Simulation summary

We ran DFT (PBEsol) on Cd5Be2S6Se (space group R3m) and found that its hole effective mass m_h* harmonically averaged over directions is 0.408 mₑ.
We ran vdW-DF-C09 on calcium hydride fluoride (space group #59) and found that its hole effective mass m_h* harmonically averaged over directions is 0.788 mₑ.
We ran vdW-DF-cx on BaInAlO4 (space group #107) and found that its hole effective mass m_h* harmonically averaged over directions is 1.642 mₑ.
We ran DFT (PBEsol) on HfZrTi2O8 (space group #6) and found that its hole effective mass m_h* harmonically averaged over directions is 1.886 mₑ.
We ran r2SCAN+D3(BJ) on C4H5N3O5 (space group #2) ((001) plane strained biaxially by -1.2%) (remark: doubtful) and found that its hole effective mass m_h* harmonically averaged over directions is 3.556 mₑ.
We ran LAK on AuAlO2 (space group #33) and found that its hole effective mass m_h* harmonically averaged over directions is 1.864 mₑ.
We ran rev-vdW-DF2 on Ga4Te2SeS (space group Pm) (-1% uniaxial strain along [010]) (remark: doubtful: the gap is so narrow that the bands may be inverted) and found that its hole effective mass m_h* harmonically averaged over directions is 0.177 mₑ.
We ran vdW-DF on SF6 (space group Im-3m) (at 6 GPa) (remark: doubtful) and found that its hole effective mass m_h* harmonically averaged over directions is 5.046 mₑ.